[r²SCAN] BaBiMgF7 [P2_1/c, No. 14]: frequency of the highest phonon mode = 544 cm-1, highest zone-center longitudinal optical phonon frequency = 544 cm-1, phonon band centre = 234 cm-1, θD (from mean phonon frequency) = 448 K, largest gap in the vibrational density of states (VDOS) = 0 cm-1, zero-point energy correction = 43.5 meV/atom
[r2SCAN+U] CoGe(BO3)2 [R-3, No. 148], evaluated at temperature T = 300 K: κ_lat = 19 W m⁻¹ K⁻¹, monoisotopic lattice thermal conductivity = 20 W m⁻¹ K⁻¹, lattice thermal conductivity at a grain size of 100 nm = 12 W m⁻¹ K⁻¹, lattice thermal diffusivity αL = 6.8 mm²/s, CV per unit volume = 2.85 MJ/(m³ K), heat-capacity-weighted anharmonic linewidth (% of frequency) = 0.84
[r²SCAN] Cd3BeS4 [P-43m] (remark: signs depend on the cell's orientation): linear electro-optic coefficient r41 = -2.31 pm/V
[GGA-PBEsol] Ti4CN3 [P2/c, No. 13]: room-temperature resistivity = 18.0 μΩ·cm
[r²SCAN] FeU2S5 [C2/c]: Fe RMS displacement per axis at 298 K = 0.104 Å, U RMS displacement per axis at 298 K = 0.081 Å, S RMS displacement per axis at 298 K = 0.088 Å
[r²SCAN] Pd2Ga2Al [P-3m1]: phonon contribution to the Helmholtz free energy (T = 50 K) = 30 meV/atom, phonon contribution to the Helmholtz free energy (T = 100 K) = 26 meV/atom, phonon contribution to the Helmholtz free energy (T = 200 K) = 6 meV/atom, phonon contribution to the Helmholtz free energy (T = 298 K) = -24 meV/atom, phonon contribution to the Helmholtz free energy (T = 600 K) = -160 meV/atom, phonon contribution to the Helmholtz free energy (T = 1000 K) = -400 meV/atom
[HSE06+SOC] BaY2MgO5 [Immm], holes: maximum power factor per unit relaxation time (PF/τ) at room temperature = 32 ×10¹⁰ W/(m K² s), maximum power factor per unit relaxation time (PF/τ) at 600 K = 50 ×10¹⁰ W/(m K² s), maximum power factor per unit relaxation time (PF/τ) at 900 K = 60 ×10¹⁰ W/(m K² s)
[r²SCAN] Sr2Ti2As2OF2 [I4/mmm, No. 139]: √⟨u_c²⟩ of O at 298 K = 0.134 Å, u_rms of O perpendicular to c at 298 K = 0.066 Å, √⟨u_c²⟩ of F at 298 K = 0.105 Å, u_rms of F perpendicular to c at 298 K = 0.095 Å
[HSE] BaV3O8 [P-1]: ε∞ = 4.47, optical refractive index = 2.12, linear birefringence = 0.175, normal-incidence reflectance below the band gap = 0.128, αe = 20.5 Å³ per formula unit
[r²SCAN] TbRhSn [P-62m, No. 189]: Drude plasma frequency in the a direction = 2.7 eV, plasma energy along the c axis = 4.3 eV
[r²SCAN] Ca7H12Cl2 [P-6, No. 174]: NN Ca–H separation = 2.22 Å, NN Ca–Cl separation = 2.91 Å
[r2SCAN+rVV10] CrMoS4 [P-6m2, No. 187]: average self-force constant of Cr = 269 N/m, average self-force constant of Mo = 430 N/m, average self-force constant of S = 188 N/m